Computed values

Crystal; Symmetry; Theory; Intraband plasma frequency [eV]; RMS Fermi velocity [×10⁵ m/s]; ρλ [×10⁻¹⁶ Ω m²]; Minimum plasma energy ħω_p [eV]; Drude plasma energy (maximum over directions) [eV]; Resistivity scaling figure of merit ρλ for the best axis [×10⁻¹⁶ Ω m²]
NiIrGe; Pnma, no. 62; r2SCAN; 3.24; 2.91; 15.7; 3.05; 3.44; 13.7
CaGaSb; Cmcm, no. 63; r2SCAN+rVV10; 1.27; 4.53; 149; 0.82; 1.81; 82.5
La3Cu2Zn; Cmmm, no. 65; r2SCAN; 4.30; 4.79; 13.8; 4.14; 4.42; 12.8
Hf3TaZn2; P4/mmm, no. 123; r2SCAN; 4.14; 4.13; 12.5; 1.64; 4.94; 8.98
AuSn2Sb; R3m, no. 160; r2SCAN+rVV10; 7.14; 10.5; 10.8; 6.10; 8.86; 7.09
double perovskite Ca2MnReO6; -; r2SCAN+U; 0.30; 0.91; 552; 0.24; 0.36; 424
Y3S4; C2/m, no. 12; r2SCAN; 3.14; 6.02; 30.8; 2.62; 3.90; 20.5
Ni7Ge; P-6m2, no. 187; r2SCAN; 3.94; 2.15; 9.91; 3.62; 4.53; 8.18
Ag3Zn2Ga3; P-1, no. 2; r2SCAN; 7.68; 11.6; 10.1; 6.91; 8.39; 8.51
TaSe4; P4/mcc; r2SCAN; 2.88; 5.54; 33.5; 2.27; 3.82; 17.9
La4ZnIn2; R-3m, no. 166; r2SCAN; 1.54; 2.07; 46.0; 1.36; 1.62; 39.9
La2Rh3PtSi4; P-4m2, no. 115; r2SCAN; 3.88; 4.43; 15.5; 1.95; 4.54; 11.4
Sr2MgRh4Ge3; P-4m2; r2SCAN; 3.77; 5.20; 18.4; 3.55; 3.88; 16.8
Ba3Zn8In3; Immm, no. 71; r2SCAN; 3.53; 4.35; 21.2; 3.07; 3.98; 16.1
W2Cr3Si; R-3m, no. 166; r2SCAN; 3.41; 2.67; 12.4; 3.05; 3.57; 11.7
SrGa2Al; Pnma, no. 62; r2SCAN; 3.10; 5.45; 30.4; 1.69; 4.77; 14.0